DFT (PBEsol) run on orthorhombic Ag10SiGe [#44] finished: mean interatomic distance between germanium and its 12 nearest neighbouring atoms = 2.861 angstrom
DFT (r2SCAN) run on orthorhombic Ti2Rh4SiGe [#65] finished: mean interatomic distance between germanium and its 12 nearest neighbouring atoms = 2.707 angstrom